DFT (PBEsol) run on anatase-type tin(IV) oxide, (001) face, 10.4 Å thick film (remark: doubtful: the k-mesh, or the interpolation on it, may be too coarse) finished: work function Φ = 6.03 eV; vs experiment: SnO2 (P42/mnm): work function = 4.9 eV
DFT (PBEsol) run on SiP, sheet finished: electron affinity χ = 4.11 eV
DFT (LDA) run on orthorhombic PtSi (Pnma), Ge substituting for Si, 25% Ge finished: average DOS within approximately ±0.4 eV of the Fermi level = 0.249 states/eV per atom
DFT (r2SCAN) run on Ac2O2BrCl (P4mm) finished: highest zone-center phonon frequency of the computed cell = 492.3 1/cm, enthalpy of mixing ΔH_mix from the P4/nmm end members AcOCl and AcOBr = 4.99 meV atom⁻¹
DFT (PBE) run on manganese monoboride, slab cut parallel to the (001) plane, ~8 Å thick, outermost Mn replaced by Fe finished: average DOS within approximately ±0.2 eV of the Fermi level = 0.646 states/eV per atom, spin polarization near the Fermi level = 11.88 %, maximum atom-resolved spin moment = 2.066 μB
CHGNet 0.3.0 (machine-learned potential) run on Cd3SSe2 (Imm2), (010) surface, 19.1 Å film finished: surface energy σ = 0.15 J/m^2
PET-OMat-S (machine-learned potential) run on Zr₂IrPdNi₄Si₈ (Pm) finished: modulus of rigidity (Hill average) = 54.81 GPa, isotropic Young's modulus in the Voigt–Reuss–Hill (VRH) scheme = 146.0 GPa, highest zone-center phonon frequency of the computed cell = 438.3 1/cm, enthalpy of mixing ΔH_mix from the Pm end members ZrPdNi₂Si₄ and ZrIrNi₂Si₄ = -3.408 meV atom⁻¹, Poisson's ratio (Hill) = 0.332, longitudinal acoustic velocity (polycrystalline average) = 5.657 km/s
PBE0@PBE run on GeSi₅N₈ (R3̄m), Sn-for-Si substitution (Sn_Si) (6-fold site), sublattice concentration 1/10 finished: calculated largest gap near EF = 3.662 eV, calculated E_gap (HOMO-LUMO) = 3.662 eV
DFT (PBE) run on hafnium zirconate (P2₁), (100) face, 15.1 Å thick film finished: calculated lowest direct bandgap = 3.543 eV
PET-OMat-S (machine-learned potential) run on In₂GaAlN₄ (Cm), neutral N vacancy (V_N) (site 6 of 8), relative to the pure elements, supercell of 32 atoms finished: energy of formation = 2.32 eV
SevenNet-0 (machine-learned potential) run on Cu₃Al (Pmmn), (100) face, 8.5 Å thick film finished: surface energy σ = 1.16 J/m^2
BLYP run on 4H-BaMnO3 (P63/mmc), neutral Mn vacancy, 40-atom cell (remark: not the ground state) finished: net spin magnetisation per cell = 17 μB, maximum atom-resolved spin moment = 2.515 μB
DFT (LDA) run on LiCa₂Mg₂B₃N₆ (Fmmm) (remark: doubtful: it includes the strain energy of another functional's geometry) finished: enthalpy of mixing ΔH_mix from the Im3̄m end members LiCa₄B₃N₆ and LiMg₄B₃N₆ = -20.13 meV atom⁻¹
DFT (r2SCAN) run on Ta7NbC2N2 (Pm) finished: D_calc = 14.34 g/cm^3, average nearest-neighbour interatomic distance = 2.171 Å, cell parameter a = 4.899 Å, b = 3.100 Å, unit-cell edge length c = 10.76 Å, cell angle beta (conventional cell) = 90.19 degrees
DFT (LDA) run on Ti (Fm-3m), (111) surface, 9.5 Å film finished: average DOS within approximately ±0.2 eV of the Fermi level = 2.010 states/eV per atom
DFT (PBEsol) run on low quartz (silicon(IV) oxide), Al-for-Si substitution (Al_Si), sublattice concentration 1/9 finished: net spin magnetisation per cell = 1 μB, maximum atom-resolved spin moment = 0.154 μB